Computed values

Crystal, System, Method, Remark, ΔBE(In 3d) relative to the In mean in the defect-free film [eV]
amorphous InGaZnO4, "In atom (with a share of the trapped electrons; neighbours O at 2.24, 2.32, 2.33 and 2.45 Å; nearest metal Ga at 3.06 Å; 3.96 Å from the defect) at an O vacancy holding one H (charge -1; as H on metal; the missing O was bonded to 2 In and 1 Ga; nearest metals Ga at 2.1 Å, Ga at 2.3 Å, In at 2.6 Å, In at 2.8 Å and In at 3.5 Å)", HSE06 ΔSCF on r2SCAN geometries, "not checked against measurements; a learned potential made the glass; it may ionize in a larger cell; metals trap two of the electrons, and in HSE06 such forms are almost never as stable as charge +1; without the cell's charged background, about 0.2 eV higher per unit of positive charge", -1.22
amorphous form of In2O3, "In atom (with a share of the trapped electrons; neighbours O at 2.16, 2.20, 2.27 and 2.33 Å; nearest metal In at 2.85 Å; 4.42 Å from the defect) at interstitial H (charge -1; as a hydroxyl; nearest metals In at 2.2 Å, In at 2.4 Å, In at 2.5 Å, In at 3.0 Å and In at 3.4 Å)", HSE06 ΔSCF on r2SCAN geometries, "not checked against measurements; a learned potential made the glass; it may ionize in a larger cell; metals trap two of the electrons, and in HSE06 such forms are almost never as stable as charge +1; without the cell's charged background, about 0.2 eV higher per unit of positive charge", -0.48
amorphous ternary oxide containing indium and zinc in a mole ratio of 5 to 1, "In atom (neighbours O at 1.97, 2.00, 2.03 and 2.22 Å; nearest metal In at 3.00 Å; 2.42 Å from the defect) at an O vacancy (charge +2; the missing O was bonded to 1 In and 2 Zn; nearest metals In at 2.4 Å, Zn at 2.4 Å, Zn at 2.7 Å, In at 3.6 Å and In at 3.7 Å)", HSE06 ΔSCF on r2SCAN geometries, "not checked against measurements; a learned potential made the glass; without the cell's charged background, about 0.2 eV higher per unit of positive charge", 0.65
a-InGaZnO (In:Ga:Zn = 2:2:1), "In atom (with a share of the trapped electrons; neighbours O at 2.11, 2.17 and 2.19 Å; nearest metal In at 2.91 Å; 3.69 Å from the defect) at interstitial H (charge -1; as a hydroxyl; nearest metals Zn at 2.5 Å, Ga at 2.5 Å, In at 2.8 Å, Zn at 2.8 Å and In at 3.0 Å)", r2SCAN ΔSCF, "not checked against measurements; a learned potential made the glass; metals trap two of the electrons, and in HSE06 such forms are almost never as stable as charge +1; without the cell's charged background, about 0.2 eV higher per unit of positive charge", -0.16
amorphous In-Ga oxide (In:Ga = 1:2), "In atom (with a share of the trapped electrons; neighbours O at 2.21, 2.28, 2.32 and 2.48 Å; nearest metal Ga at 2.95 Å; 1.77 Å from the defect) at an O vacancy (charge 0; the missing O was bonded to 2 In and 2 Ga; nearest metals Ga at 1.8 Å, In at 1.8 Å, Ga at 2.2 Å, In at 2.8 Å and Ga at 3.5 Å)", HSE06 ΔSCF on r2SCAN geometries, not checked against measurements; a learned potential made the glass; includes a lasting rearrangement of the glass, -0.81
a-InGaZnO (In:Ga:Zn = 5:1:3), "In atom (neighbours O at 2.11, 2.14, 2.15, 2.17 and 2.18 Å; nearest metal Ga at 3.17 Å; 2.36 Å from the defect) at an O vacancy (charge +2; the missing O was bonded to 4 In; nearest metals In at 2.1 Å, In at 2.4 Å, In at 2.5 Å, In at 2.6 Å and Zn at 3.7 Å)", LAK ΔSCF on r2SCAN geometries, "not checked against measurements; a learned potential made the glass; without the cell's charged background, about 0.2 eV higher per unit of positive charge", 0.36
a-InGaZnO (In:Ga:Zn = 3:1:2), "In atom (neighbours O at 2.09, 2.11, 2.12, 2.15 and 2.20 Å; nearest metal Zn at 3.01 Å; 2.45 Å from the defect) at an O vacancy (charge +2; the missing O was bonded to 2 In and 1 Ga; nearest metals In at 2.2 Å, In at 2.5 Å, Ga at 3.0 Å, Ga at 3.1 Å and In at 3.3 Å)", HSE06 ΔSCF on r2SCAN geometries, "not checked against measurements; a learned potential made the glass; includes a lasting rearrangement of the glass; without the cell's charged background, about 0.2 eV higher per unit of positive charge", 0.54
a-InGaZnO (In:Ga:Zn = 5:1:6), "In atom (with a share of the trapped electrons; neighbours O at 2.09, 2.12, 2.19 and 2.25 Å; nearest metal Zn at 3.02 Å; 2.27 Å from the defect) at an O vacancy (charge 0; the missing O was bonded to 2 In and 2 Zn; nearest metals Zn at 2.1 Å, In at 2.3 Å, Zn at 2.3 Å, In at 2.5 Å and Zn at 2.9 Å)", HSE06 ΔSCF on r2SCAN geometries, not checked against measurements; a learned potential made the glass; it may ionize in a larger cell, -0.91
amorphous ternary oxide containing indium and zinc in a mole ratio of 2 to 1, "In atom (with a share of the trapped electrons; neighbours O at 2.09, 2.20 and 2.33 Å; nearest metal In at 3.11 Å; 2.05 Å from the defect) at an O vacancy holding one H (charge -1; as H on metal; the missing O was bonded to 3 In; nearest metals In at 2.0 Å, In at 2.0 Å, In at 2.2 Å, In at 3.3 Å and In at 3.8 Å)", HSE06 ΔSCF on r2SCAN geometries, "not checked against measurements; a learned potential made the glass; the structure isn't a minimum in HSE06; it may ionize in a larger cell; metals trap two of the electrons, and in HSE06 such forms are almost never as stable as charge +1; includes a lasting rearrangement of the glass; without the cell's charged background, about 0.2 eV higher per unit of positive charge", -0.40
amorphous ternary oxide containing indium and gallium in a mole ratio of 3 to 1, "In atom (neighbours O at 2.07, 2.07, 2.09, 2.09 and 2.29 Å; nearest metal In at 3.12 Å), defect-free quenched configuration #2", LAK ΔSCF on r2SCAN geometries, not checked against measurements; a learned potential made the glass, -0.17
amorphous In-Ga-Zn oxide (In:Ga:Zn = 2:1:2), "In atom (neighbours O at 2.06, 2.11, 2.27 and 2.46 Å; H at 1.70 Å; nearest metal Ga at 3.28 Å; 1.7 Å from the defect) at an O vacancy holding one H (charge -1; as H on metal; the missing O was bonded to 3 In and 1 Ga; nearest metals Ga at 1.6 Å, In at 2.2 Å, In at 2.4 Å, In at 2.5 Å and Ga at 3.4 Å)", LAK ΔSCF on r2SCAN geometries, "not checked against measurements; a learned potential made the glass; it may ionize in a larger cell; metals trap two of the electrons, and in HSE06 such forms are almost never as stable as charge +1; includes a lasting rearrangement of the glass; without the cell's charged background, about 0.2 eV higher per unit of positive charge", -0.30
amorphous ternary oxide containing indium and zinc in a mole ratio of 1 to 1, "In atom (neighbours O at 2.12, 2.12, 2.12, 2.18, 2.28 and 2.62 Å; nearest metal Zn at 3.24 Å), defect-free quenched configuration #3", r2SCAN ΔSCF, not checked against measurements; a learned potential made the glass, 0.41
amorphous In-Ga-Zn oxide (In:Ga:Zn = 1:2:1), "In atom (with a share of the trapped electrons; neighbours O at 2.07, 2.15 and 2.27 Å; nearest metal Ga at 2.70 Å; 2.58 Å from the defect) at interstitial H (charge -1; as a hydroxyl; nearest metals In at 2.6 Å, Ga at 2.6 Å, In at 2.6 Å, Ga at 2.9 Å and Ga at 3.3 Å)", r2SCAN ΔSCF, "not checked against measurements; a learned potential made the glass; metals trap two of the electrons, and in HSE06 such forms are almost never as stable as charge +1; includes a lasting rearrangement of the glass; without the cell's charged background, about 0.2 eV higher per unit of positive charge", 0.06